formula; space group; system; method; work function [eV]
Sc₂Se; -; film with its surfaces parallel to the (100) planes, about 7 Å thick; rev-vdW-DF2; 3.6
monoclinic VPtS₄; C2/m; atomically thin sheet, 2 layers; v2-sregTM; 6.0
tetragonal U₂N₂Te(1 0 1) slab; I4/mmm; 3.7 Å film; PBEsol+SOC; 2.6
YbNiAl; P-62m; (10-10) surface, 11.4 Å film; r2SCAN; 2.9